MgLu2O4 [I4/mmm, #139]; PBE (remark: doubtful); lowest zone-centre optic mode frequency (negative when imaginary) -171.8 cm^-1
cubic sodium tantalate, (001)-plane biaxial strain: +1%; SevenNet-0 (machine-learned potential); lowest zone-centre optic mode frequency (negative when imaginary) -102.4 cm^-1
Mn3Fe3Ni4 [P4/mmm, #123]; PET-OMat-S (machine-learned potential); lowest zone-centre optic mode frequency (negative when imaginary) 69.74 cm^-1
AuCuAs [P4/nmm]; PET-OMat-S (machine-learned potential); lowest zone-centre optic mode frequency (negative when imaginary) 27.68 cm^-1
CaZnO2 [P-4m2]; SevenNet-l3i5 (machine-learned potential); lowest zone-centre optic mode frequency (negative when imaginary) 92.15 cm^-1
In4ScAlN6 [P3m1, #156], at 20 GPa; PET-OMat-S (machine-learned potential); lowest zone-centre optic mode frequency (negative when imaginary) 41.03 cm^-1
Heusler TiFe2Sn [Fm-3m, #225], (001)-plane biaxial strain: -0.8%; PBEsol; lowest zone-centre optic mode frequency (negative when imaginary) 232.4 cm^-1
InBNAs [P3m1, #156]; PBEsol; lowest zone-centre optic mode frequency (negative when imaginary) 91.73 cm^-1
HfTaGe2Si2 [C2, #5]; SevenNet-0 (machine-learned potential); lowest zone-centre optic mode frequency (negative when imaginary) 77.03 cm^-1
tetragonal perovskite lead titanate; PBEsol; lowest zone-centre optic mode frequency (negative when imaginary) 89.34 cm^-1; relative permittivity εr (electronic contribution, averaged over directions) 7.193; zero-frequency electronic refractive index (directional average) 2.682; vs expt.: electronic permittivity = 6.25, refractive index = 2.668 (ceramic, at 633 nm)
NbTa [P4/mmm], on the lattice of HfTa; AM05; lowest zone-centre optic mode frequency (negative when imaginary) 107.5 cm^-1
zinc-blende gallium arsenide, (001)-plane biaxial strain: -1.5%; SevenNet-0 (machine-learned potential); lowest zone-centre optic mode frequency (negative when imaginary) 219.4 cm^-1
MgCdCuO3 [Cmcm, #63]; PET-OMat-S (machine-learned potential); lowest zone-centre optic mode frequency (negative when imaginary) 41.74 cm^-1
CuAu-I ordered InGaAs2 [P-4m2]; PBE; lowest zone-centre optic mode frequency (negative when imaginary) 59.77 cm^-1
IrO2 [P42/mnm], +1.5% biaxial strain in the (110) plane; MACE-MPA-0 (machine-learned potential); lowest zone-centre optic mode frequency (negative when imaginary) 146.3 cm^-1
HfO2 [Pca21]; PBE; lowest zone-centre optic mode frequency (negative when imaginary) 116.5 cm^-1; relative permittivity εr (electronic contribution, averaged over directions) 4.993; vs expt.: HfO2 (phase not stated): electronic permittivity = 4 (from refractive index squared)
AgCuAl [Imm2, #44]; MACE-MPA-0 (machine-learned potential); lowest zone-centre optic mode frequency (negative when imaginary) 123.8 cm^-1
tin monosulfide (SnS), two-dimensional structure, both in-plane lattice constants changed by +3%; LDA; lowest zone-centre optic mode frequency (negative when imaginary) 49.42 cm^-1
tellurium-I, uniaxial strain ∥ [1-100]: -1.5%; PBE+D3(BJ); lowest zone-centre optic mode frequency (negative when imaginary) 79.02 cm^-1
Sc3AlN4 [Pmmm]; LDA; lowest zone-centre optic mode frequency (negative when imaginary) 130.3 cm^-1
CaCd2As2 [P-3m1, #164]; r2SCAN; lowest zone-centre optic mode frequency (negative when imaginary) 63.74 cm^-1
spinel Y2CdS4 [Fd-3m, #227], (001)-plane biaxial strain: +1%; r2SCAN; lowest zone-centre optic mode frequency (negative when imaginary) 59.76 cm^-1; relative permittivity εr (electronic contribution, averaged over directions) 5.513; zero-frequency electronic refractive index (directional average) 2.348
AlBNSb [P3m1, #156]; LDA; lowest zone-centre optic mode frequency (negative when imaginary) 39.89 cm^-1
γ-indium monoselenide; LDA; lowest zone-centre optic mode frequency (negative when imaginary) 39.24 cm^-1
PtRu2 [I4/mmm, #139]; MACE-MPA-0 (machine-learned potential); lowest zone-centre optic mode frequency (negative when imaginary) 102.6 cm^-1
SrPbHf2O6 [Amm2, #38]; SevenNet-0 (machine-learned potential); lowest zone-centre optic mode frequency (negative when imaginary) 51.41 cm^-1
4H-silicon carbide, +2% [11-20] uniaxial strain, lateral dimensions fixed; MACE-MPA-0 (machine-learned potential); lowest zone-centre optic mode frequency (negative when imaginary) 186.6 cm^-1
InGaN2 [P3m1, #156], uniaxial strain ∥ [1-100]: -1.5%; PBEsol; lowest zone-centre optic mode frequency (negative when imaginary) 103.7 cm^-1
ScInGeS [P3m1]; r2SCAN+rVV10; lowest zone-centre optic mode frequency (negative when imaginary) 75.40 cm^-1
LaAgTi2O6 [P4/mmm, #123]; MACE-MPA-0 (machine-learned potential); lowest zone-centre optic mode frequency (negative when imaginary) 40.20 cm^-1
WMoS4, sheet, +2% biaxial strain in its plane; PBEsol; lowest zone-centre optic mode frequency (negative when imaginary) 138.5 cm^-1
hcp copper, (0001)-plane biaxial strain: -1.6%; PBEsol; lowest zone-centre optic mode frequency (negative when imaginary) 106.7 cm^-1